| Crystal | Space group | Method | Remark | Alloy formation enthalpy from the R-3m parent compounds Bi4Te3 and Bi4Se3 [meV atom⁻¹] |
|---|---|---|---|---|
| Bi4TeSe2 | C2/m | LDA | doubtful: it includes the strain energy of another functional's geometry | 12.97 |
| Bi8Te5Se | P2/m | LDA | doubtful: it includes the strain energy of another functional's geometry | -0.290 |